a free-standing (011) film of 3 cation layers cut from antipolar orthorhombic (Pbca) Hf0.5Zr0.5O2, indexed on a 10.0 × 5.2 × 5.1 Å cell, Hf and Zr in alternate planes, bare by r2SCAN+rVV10 (remark: not checked against measurements; the film left that phase as it relaxed, and what it became depends on the search) -> avg. O bond length (O CN = 2, higher-E_vac side) 1.98 Å, average partial charge (Bader) of O with cation coordination number 2 at the higher-vacuum-level termination -1.23 e, avg. O bond length (O CN = 3, higher-E_vac side) 2.15 Å, average partial charge (Bader) of O with cation coordination number 3 at the higher-vacuum-level termination -1.33 e